Simulation summary

crystal	case	method	remark	log10 of the rate constant of the forward reaction in s⁻¹ at 200 °C	log10 of the rate constant of the forward reaction in s⁻¹ at 300 °C	log10 of the rate constant of the forward reaction in s⁻¹ at 400 °C	log10 of the site-normalized backward rate constant in s⁻¹ at unit coverages, 300 °C
the reaction H2O* → OH* + H* on Ru(0001) precovered with 2.9 CH2CHCH2 per nm²	1.02 nm² cell	harmonic transition-state theory on rev-vdW-DF2	this method missed its lab check on clean surfaces' barriers	8.1	8.8	9.4	3.7